Computed values

Task: estimate the MACE-MPA-0 (machine-learned potential) result for SnSi3Se8 (Pmmm) (remark: without LO-TO splitting).
Answer: top optical phonon 315 cm⁻¹

Q: What does WC give for a sheet of MoS2 (+1.5% uniaxial strain in its plane, at right angles to a shortest lattice vector) (remark: without LO-TO splitting)?
A: The top optical phonon is 467 cm⁻¹.

Q: What does DFT-PBE give for a two-dimensional crystal of Mo1 S2 Se2 W1 (+1.6% uniaxial strain along a shortest lattice vector) (remark: without LO-TO splitting)?
A: The top optical phonon is 397 cm⁻¹.

Q: What does rigid-ion Morse (force field) give for Zn2TiSnO6 (C2/m) (remark: without LO-TO splitting)?
A: The top optical phonon is 832 cm⁻¹.

Task: estimate the PET-OMat-S (machine-learned potential) result for MnFeCo3Pt3 (P4mm) (remark: without LO-TO splitting).
Answer: top optical phonon 252 cm⁻¹

Task: estimate the MACE-MPA-0 (machine-learned potential) result for SrCaHf2O6 (P4/mmm) (remark: without LO-TO splitting).
Answer: top optical phonon 825 cm⁻¹

Q: What does DFT-PBEsol give for a two-dimensional crystal of Hf1 Se8 Sn2 Zr1 (+2.4% uniaxial strain in its plane, at right angles to a shortest lattice vector) (remark: without LO-TO splitting)?
A: The top optical phonon is 230 cm⁻¹.

Q: What does PET-OMat-S (machine-learned potential) give for La1 Pd2 Si3 (P6/mmm, #191) (remark: without LO-TO splitting)?
A: The top optical phonon is 326 cm⁻¹.

Q: What does DFT-PBE give for beta-Sn₃N₄ (remark: without LO-TO splitting)?
A: The top optical phonon is 732 cm⁻¹.

Q: What does SevenNet-l3i5 (machine-learned potential) give for Co1 Fe1 (P6̄m2, #187) (-1.5% biaxial strain in the (0001) plane) (remark: without LO-TO splitting)?
A: The top optical phonon is 303 cm⁻¹.

Task: estimate the MACE-MPA-0 (machine-learned potential) result for a sheet of HfSe2 (+0.8% uniaxial strain in its plane, at right angles to a shortest lattice vector) (remark: without LO-TO splitting).
Answer: top optical phonon 206 cm⁻¹

Task: estimate the PBE+D3(BJ) result for Hf1 S1 Se1 (C2/m, #12) (+1.5% shear strain between [010] and [001]) (remark: without LO-TO splitting).
Answer: top optical phonon 309 cm⁻¹

Task: estimate the MACE-MPA-0 (machine-learned potential) result for Au1 B2 Co1 Er1 (I4̄m2, #119) (remark: without LO-TO splitting).
Answer: top optical phonon 454 cm⁻¹

Q: What does Stillinger-Weber (force field) give for Hg4 S2 Se1 Te1 (P3m1, #156) (remark: without LO-TO splitting)?
A: The top optical phonon is 335 cm⁻¹.

Q: What does SevenNet-l3i5 (machine-learned potential) give for Fe3 Ni1 Sb4 (P2/m, #10) (remark: without LO-TO splitting)?
A: The top optical phonon is 233 cm⁻¹.

Task: estimate the DFT-PBEsol result for hexagonal Li₃P (P6₃/mmc, #194) (remark: without LO-TO splitting).
Answer: top optical phonon 489 cm⁻¹